Simulation summary

[hybrid DFT (HSE06)] monoclinic ZrO2 (P21/c), Se on O's site, charge -1, spin 1/2, on the O site with 3 Zr at a mean 2.09 Å, about C1 symmetry, nucleus: Se with 4 Zr at 2.48 to 2.96 Å and 3 O at 2.68 to 2.79 Å, part of the defect, 2.49 Å from the atom with the most spin (remark: the isotropic part lacks core polarization; in a test radical the isotropic part was over 25% off the all-electron value): isotropic ⁷⁷Se hyperfine coupling a = -22.8 MHz, axial ⁷⁷Se hyperfine coupling b (A∥ = a + 2b) = -1.61 MHz
[hybrid DFT (HSE06)] diamond cubic Si (Fd-3m), Bi on Si's site next to Se on Si's site, charge 0, spin 1/2, about C3v symmetry, nucleus: Se with 3 Si at 2.42 to 2.44 Å and 1 Bi at 3.16 Å, part of the defect, 2.42 Å from the atom with the most spin (remark: probably depends on the cell's size; the isotropic part lacks core polarization; in a test radical the isotropic part was over 25% off the all-electron value): isotropic ⁷⁷Se hyperfine coupling a = 871 MHz, axial ⁷⁷Se hyperfine coupling b (A∥ = a + 2b) = 22.3 MHz